[RPBE on rescaled r²SCAN geometries] NiSi2 (Fm-3m, cubic), isolated [100] wire in vacuum, 1.05 nm in diameter,, 36 atoms/cell, cell formula Ni12Si24, 300 K, I ∥ wire axis (remark: not checked against measurements): ballistic electrical conductance for a chemical potential shift of -0.2 eV = 8.27 G₀, ballistic electrical conductance for a chemical potential shift of -0.1 eV = 5.42 G₀, ballistic electrical conductance for a chemical potential shift of +0.1 eV = 6.94 G₀, ballistic electrical conductance for a chemical potential shift of +0.2 eV = 7.51 G₀
[r²SCAN on r²SCAN+rVV10 geometries] unsupported (101) nanosheet comprising 8 cationic layers of orthorhombic Pca21-HfO2, polar axis along c, 4 H2O adsorbed on each surface per 36 Å² cell (remark: not checked against measurements): bulk energy of the parent phase with respect to monoclinic P21/c bulk = 61.7 meV per cation
[LAK on r²SCAN geometries] amorphous In-Ga-Zn-O (In:Ga:Zn = 2:1:2), H atom (neighbours In at 1.75 Å (which has 4 O); nearest O at 2.89 and 2.96 Å) at an O vacancy holding one H (charge +1; as H on metal; the missing O was bonded to 2 In and 2 Zn; nearest metals In at 2.1 Å, In at 2.3 Å, Zn at 2.5 Å, Zn at 3.1 Å and In at 3.7 Å) (remark: such values missed their lab check, which had only other elements; a learned potential made the glass): C_Q (e²qQ/h) of ²H = 0.059 MHz, electric-field-gradient (EFG) asymmetry η = 0.07
[PBEsol on r²SCAN geometries] TiAl3 (I4/mmm, tetragonal), cobalt diffusion via vacancies, substitutional on the Al site, paired with V_Al: transition-state cobalt magnetic moment = 0.8 Bohr magnetons